First-principles data

| compound | space group | case | theory | result |
|---|---|---|---|---|
| triclinic CaGe₂O₅ | - | Ta_Ca defect, site fraction 1/4 | r²SCAN | net spin magnetic moment per cell 1 μ_B; max. atomic spin moment ms 0.136 μ_B |
| ilmenite-type zinc metagermanate | - | Rh_Ge defect, site fraction 1/8 | r2SCAN+D3(BJ) | net spin magnetic moment per cell 1 μ_B |
| breyite (calcium metasilicate) | - | Ag_Ca defect (site 1 of 3), site fraction 1/6 | vdW-DF-C09 | net spin magnetic moment per cell 1 μ_B; max. atomic spin moment ms 0.464 μ_B |
| Sr₃Sc₄O₉ | R3 | Y_Sr defect (site 3 of 3), site fraction 1/6 | TM | net spin magnetic moment per cell 1 μ_B; max. atomic spin moment ms 0.082 μ_B |
| Bi₃O₄Br | P4/mmm | Pb_Bi defect (8-fold site), site fraction 1/12 | r²SCAN | net spin magnetic moment per cell 1 μ_B; max. atomic spin moment ms 0.283 μ_B |
| KEuPdO₃ | C2/m | Sr_Eu defect, site fraction 1/6 | GGA-PBEsol | net spin magnetic moment per cell 29 μ_B; max. atomic spin moment ms 6.121 μ_B |
| Ca2SnO4 | Pbam | Cu substituting for Ca, 1 in 8 | r²SCAN | net spin magnetic moment per cell 1 μ_B; max. atomic spin moment ms 0.661 μ_B |
| orthorhombic perovskite scandium aluminate | - | Co_Sc defect, site fraction 1/8 | TM | net spin magnetic moment per cell 4 μ_B; max. atomic spin moment ms 2.935 μ_B |
| barium zincate | Cmcm | neutral Vac_Zn defect, cell size N_atoms = 32 | r2SCAN+D3(BJ)-ATM | net spin magnetic moment per cell 2 μ_B; max. atomic spin moment ms 0.257 μ_B |
| silver thiophosphate | Pmn2₁ | Co_Ag defect (site 2 of 2), site fraction 1/12 | GGA-PBEsol | net spin magnetic moment per cell 2 μ_B; max. atomic spin moment ms 1.589 μ_B |
| CaMg2AsSb | P3m1 | neutral Mg interstitial, 45-atom cell | r²SCAN | net spin magnetic moment per cell 0.000 μ_B; max. atomic spin moment ms 0.000 μ_B |
| Li₂B₂S₅ | Cmcm | Ge_B defect, site fraction 1/8 | PBEsol+D3(BJ) | net spin magnetic moment per cell 1 μ_B; max. atomic spin moment ms 0.149 μ_B |